Computed values

According to r²SCAN with semicore states, a Zn atom (bonded to 4 O at 1.91 to 2.14 Å) in amorphous InGaZnO4 (cooled at 270 K/ps) (defect-free, quenched sample 2) (remark: such values missed their lab check; a learned potential made the glass; the sign means little, as η is near 1) has a quadrupole coupling C_Q of ⁶⁷Zn of 26.2 MHz.